Calculated properties

* strontium orthoplumbate (Sr<sub>2</sub>PbO<sub>4</sub>) in Pbam, (010) slab, O termination above Sr: r²SCAN vertical relaxation of surface oxygen (negative towards the centre of the slab) -0.09 Å